First-principles data

Task: estimate the transition-state theory on optB88-vdW//r²SCAN+rVV10 result for the reaction O-H* + Hf(NMe2)4 → O-Hf(NMe2)3* + HNMe2 (Hf(NMe2)4 = tetrakis(dimethylamido)hafnium) at a full inhibitor layer of aniline (bound by aniline + OH* → C6H6N* + H2O; 2.7 per nm²), less one molecule per cell, on model native oxide of Mo: a-MoO3, 4.1 OH nm⁻² (1.46 nm² supercell, gas pressure 10 Pa) (remark: not checked against measurements; from a constrained structure, not a true saddle; one patch of a glass that a learned potential made; the true top may be higher; with estimated vibrations).
Answer: lg(r_net / s⁻¹) per site, competing pathways excluded, T = 150 °C 4.1, lg(r_net / s⁻¹) per site, competing pathways excluded, T = 250 °C 4.1 and lg(r_net / s⁻¹) per site, competing pathways excluded, T = 350 °C 4.0

Task: estimate the scalar-relativistic r²SCAN result for an isolated pair of neutral N and Se atoms (lowest electronic state found, spin-unrestricted).
Answer: Nα − Nβ at R = 0.125 Å 3, Nα − Nβ at R = 0.15 Å 3, Nα − Nβ at R = 0.2 Å 3, Nα − Nβ at R = 0.25 Å 3, Nα − Nβ at R = 0.3 Å 3 and Nα − Nβ at R = 0.35 Å 1

Task: estimate the r²SCAN on r²SCAN+rVV10 geometries result for the reaction Zn-O + HF → Zn-F + H-O of one molecule with one Zn-O bond in amorphous InGaZnO4 (at one 1.99 Å bond picked for a low product, with the attacked Zn bonded to 4 O, and the leaving O to 1 Ga, 1 Zn and 1 In at angles of 100° and 116° to the bond) (remark: the same calculation in r2SCAN+rVV10 missed its lab check on reaction energies; a learned potential made the glass; other bonds change too; the search is unsure in glasses with a metal; the molecule falls apart with no barrier; includes a lasting rearrangement of the glass).
Answer: ΔEr with respect to the isolated gas molecule and the empty glass host (exothermic if < 0) -1.18 eV

Task: estimate the RPBE//rev-vdW-DF2 result for MoF6 adsorbed on B-precovered Mo(110) with 23.2 B atoms per nm² (surface cell area 1.12 nm²) (remark: the same calculation in rev-vdW-DF2 missed its lab check on clean surfaces; it binds differently on the clean surface).
Answer: E_ads − E_ads(clean surface), positive if weaker 1.59 eV